Simulation summary

With DD-r²SCAN, we obtain for C incorporated on the O sublattice next to H in an interstitial position in monoclinic hafnium dioxide (O site with Hf coordination number 4 and average bond distance 2.20 Å, supercell moment 1 μB for charge -2, 0 μB for charge -3) (remark: one charge is never the lowest (negative U); the pair isn't bound at some charges; such barriers missed their lab check, and real ones can be far lower) a classical thermal barrier for electron capture from the 1D configuration-coordinate model, starting charge state -2 of 0.89 eV and a nonradiative electron capture barrier in the Marcus approximation, charge state -2 before capture of 0.87 eV.